{"compound": "Pd2S3", "space_group": "Pmmn", "method": "HSE06 with spin-orbit coupling", "minimum direct gap minus fundamental gap from HSE06 with spin-orbit coupling [eV]": 0.12, "spin–orbit lowering of the HSE06 gap Eg [eV]": 0.01}
{"compound": "NaSnAs", "space_group": "P63mc", "method": "HSE06 with spin-orbit coupling", "minimum direct gap minus fundamental gap from HSE06 with spin-orbit coupling [eV]": 0.29, "spin–orbit lowering of the HSE06 gap Eg [eV]": 0.06}
{"compound": "Cs2Ag2CdAs2", "space_group": "C2/m", "method": "HSE06 with spin-orbit coupling", "minimum direct gap minus fundamental gap from HSE06 with spin-orbit coupling [eV]": 0.00, "spin–orbit lowering of the HSE06 gap Eg [eV]": 0.00}
{"compound": "Sr4Bi6O19", "space_group": "I23", "method": "HSE06 with spin-orbit coupling", "minimum direct gap minus fundamental gap from HSE06 with spin-orbit coupling [eV]": 0.01, "spin–orbit lowering of the HSE06 gap Eg [eV]": -0.04}
{"compound": "Zr3Pt4Sb4", "space_group": "Pc", "method": "HSE06 with spin-orbit coupling", "minimum direct gap minus fundamental gap from HSE06 with spin-orbit coupling [eV]": 0.05, "spin–orbit lowering of the HSE06 gap Eg [eV]": 0.11}
{"compound": "SrBi2O6", "space_group": "P-31m", "method": "HSE06 with spin-orbit coupling", "minimum direct gap minus fundamental gap from HSE06 with spin-orbit coupling [eV]": 0.13, "spin–orbit lowering of the HSE06 gap Eg [eV]": -0.04}
{"compound": "CdGa2Sb2Te", "space_group": "Imm2", "method": "HSE06 with spin-orbit coupling", "minimum direct gap minus fundamental gap from HSE06 with spin-orbit coupling [eV]": 0.00, "spin–orbit lowering of the HSE06 gap Eg [eV]": 0.24}
{"compound": "Y3ZrO6", "space_group": "R-3", "method": "HSE06 with spin-orbit coupling", "minimum direct gap minus fundamental gap from HSE06 with spin-orbit coupling [eV]": 0.63, "spin–orbit lowering of the HSE06 gap Eg [eV]": 0.00}
{"compound": "Tl2CdSnTe4", "space_group": "I-42m", "method": "HSE06 with spin-orbit coupling", "minimum direct gap minus fundamental gap from HSE06 with spin-orbit coupling [eV]": 0.08, "spin–orbit lowering of the HSE06 gap Eg [eV]": 0.08}
{"compound": "Cs3AgAu2As2", "space_group": "C2/m", "method": "HSE06 with spin-orbit coupling", "minimum direct gap minus fundamental gap from HSE06 with spin-orbit coupling [eV]": 0.17, "spin–orbit lowering of the HSE06 gap Eg [eV]": 0.10}
{"compound": "TlAcS2", "space_group": "P4/mmm", "method": "HSE06 with spin-orbit coupling", "minimum direct gap minus fundamental gap from HSE06 with spin-orbit coupling [eV]": 0.00, "spin–orbit lowering of the HSE06 gap Eg [eV]": 0.01}
{"compound": "Rb3PbO", "space_group": "R-3m", "method": "HSE06 with spin-orbit coupling", "minimum direct gap minus fundamental gap from HSE06 with spin-orbit coupling [eV]": 0.05, "spin–orbit lowering of the HSE06 gap Eg [eV]": -0.46, "band gap calculated using HSE06 without spin–orbit coupling [eV]": 0.00}
{"compound": "LiTl2CuSiTe4", "space_group": "Cm", "method": "HSE06 with spin-orbit coupling", "minimum direct gap minus fundamental gap from HSE06 with spin-orbit coupling [eV]": 0.00, "spin–orbit lowering of the HSE06 gap Eg [eV]": 0.34}
{"compound": "Ti3Pt4Sb4", "space_group": "I-42m", "method": "HSE06 with spin-orbit coupling", "minimum direct gap minus fundamental gap from HSE06 with spin-orbit coupling [eV]": 0.23, "spin–orbit lowering of the HSE06 gap Eg [eV]": 0.05}
{"compound": "PbSnTe2", "space_group": "R-3m", "method": "HSE06 with spin-orbit coupling", "minimum direct gap minus fundamental gap from HSE06 with spin-orbit coupling [eV]": 0.00, "spin–orbit lowering of the HSE06 gap Eg [eV]": 0.60, "band gap calculated using HSE06 without spin–orbit coupling [eV]": 0.66}
{"compound": "Pb9Ti5O28", "space_group": "P-1", "method": "HSE06 with spin-orbit coupling", "minimum direct gap minus fundamental gap from HSE06 with spin-orbit coupling [eV]": 0.00, "spin–orbit lowering of the HSE06 gap Eg [eV]": -0.01}
{"compound": "Pb2TiO6", "space_group": "P42/mnm", "method": "HSE06 with spin-orbit coupling", "minimum direct gap minus fundamental gap from HSE06 with spin-orbit coupling [eV]": 0.00, "spin–orbit lowering of the HSE06 gap Eg [eV]": -0.03}
{"compound": "petzite Ag3AuTe2", "method": "HSE06 with spin-orbit coupling", "minimum direct gap minus fundamental gap from HSE06 with spin-orbit coupling [eV]": 0.03, "spin–orbit lowering of the HSE06 gap Eg [eV]": 0.08}
{"compound": "In2AlAs3", "space_group": "Cmc21", "method": "HSE06 with spin-orbit coupling", "minimum direct gap minus fundamental gap from HSE06 with spin-orbit coupling [eV]": 0.00, "spin–orbit lowering of the HSE06 gap Eg [eV]": 0.11}